Computed values

crystal & space group & method & remark & result \\
\hline
(100)-oriented cubic AuCaSb surface & No. 216 & r²SCAN & - & surface energy per unit area 0.66 J m⁻² \\
tetragonal La3Sr2BaTe6 & No. 115 & GGA-PBEsol & - & calculated band gap 0.00 eV \\
NaCa3Mn4HSi8O23 & P1 & r2SCAN+U & - & magnetic energy difference ΔE = E_other − EFM (lowest-energy other order) -11 meV per magnetic atom \\
hexagonal PtRe2C & No. 194 & r²SCAN & - & ρ_calc 19.21 g/cc; cohesive energy 6.77 eV per atom; density of states at the Fermi level 0.649 per eV per atom \\
(010)-oriented orthorhombic Re4W3Zr5Si6 surface & No. 38 & r²SCAN & - & E_vac − EF 3.94 eV \\
(0001)-oriented hexagonal Ba5As3 surface & No. 193 & r2SCAN+rVV10 & may be polar & surface energy per unit area 0.57 J m⁻² \\
(111)-oriented cubic GaZnCuCo surface & No. 216 & r²SCAN & - & surface energy per unit area 1.56 J m⁻² \\
(211)-oriented tetragonal W4VGe2Si surface & No. 140 & r²SCAN & - & surface energy per unit area 2.21 J m⁻² \\
U4Ru7Ge6 & Im-3m & r²SCAN & - & total magnetic moment per atom 0.39 μB/atom \\
(11-20)-oriented trigonal Ga2Ru5Hf2 surface & No. 164 & r²SCAN & - & r2SCAN-calculated energy of nondissociative adsorption of N2 -1.11 eV \\
hexagonal Tl2Hf2C & No. 194 & r²SCAN & - & shear modulus G 62 GPa; elastic modulus 155 GPa \\
trigonal TiAlTe3Cl & No. 164 & r2SCAN+D4 & - & total magnetic moment per atom 0.00 μB/atom \\